Simulation summary

According to r2SCAN, Nb₁₂N₁₃ in P6₃/m, #176 (remark: the magnetic order is undecided) has a maximum local magnetic moment of 0.07 Bohr magnetons, a magnetization of 0.04 T, a spin polarization ratio at the Fermi energy (absolute value) of 2 % and an energy gain of the FM state over the most stable alternative spin configuration of 0.0 meV per magnetic atom.
According to r2SCAN+rVV10, Tl₂Ge₃S₄ in P-3m1, #164 has an E_f of -0.2 eV/atom.
According to r2SCAN, Cu2NiSi in Cmce has a modulus of rigidity of 57 GPa and an E of 153 GPa.
At the r2SCAN+rVV10 level, CsCa₂NH₂ in P-3m1, #164 shows a compression modulus of 40 GPa.